With MACE-MPA-0+D3(BJ) (machine-learned potential), we obtain for TlCu3O2 in P2 a formation energy of -0.4 eV/atom. With PBEsol, we obtain for CaScAu₂Ga₂ in P3̄m1 (at 4 GPa) a volume of 19 Å³/atom. With r2SCAN, we obtain for Mg₃SnO in Pm3̄m a lowest optical phonon at the zone centre (negative if imaginary) of 159.5 cm⁻¹. Calculations on Ni₈B₃C in P422 with HISS yield a calculated band gap of 0.0 eV. With r2SCAN, we obtain for LaPtAl₃ in I4mm a density of 6.750 g/cm³, a mean distance to the nearest neighbour of 2.630 Å, a lattice constant a of 4.362 Å, a lattice constant c of 10.73 Å and a mean distance from the La site to its 16 nearest neighbours of 3.395 Å. Calculations on Hf3TiIr4 in Imm2 (-1.5% biaxial strain in the (100) plane) with mBEEF yield a density of states within about 0.2 eV of the Fermi level of 0.632 states/eV per atom, an energy relative to the unstrained cell of 10.57 meV/atom and a mean in-plane stress, positive in tension of -6.793 GPa. With PBEsol, we obtain for HfTiCu in P4/nmm a bulk modulus of 133 GPa. Calculations on Rh₂ZnIn in P4/mmm (-2% biaxial strain in the (110) plane) with HSE06 (remark: without LO-TO splitting) yield a highest zone-center phonon frequency of 233 cm-1. Calculations on WPt in Pmma with sX-LDA (remark: doubtful: the average over energy may be far from the value at the Fermi level itself, and can even change the other way) yield a density of states within about 0.2 eV of the Fermi level of 0.499 states/eV per atom. With HSE06+D3(BJ), we obtain for Ti₂SnSSe₅ in P3m1 a volume of 21 Å³/atom. Calculations on HgF₂ in Pnma (+1% uniaxial strain along [100]) with PBEsol yield an energy relative to the unstrained cell of 0.227 meV/atom and a uniaxial stress, positive in tension of 0.546 GPa. With SOGGA11, we obtain for ordered MgSe₀.₅Te₀.₅ in R3̄m (-0.5% uniaxial strain along [1-100]) (remark: without LO-TO splitting) a highest zone-center phonon frequency of 316 cm-1.